## Ni4Ta3 (I4/mmm, #139), (100) slab, t_film = 7.8 Å
DFT-PBEsol results
surface energy per unit area: 3.16 J m-2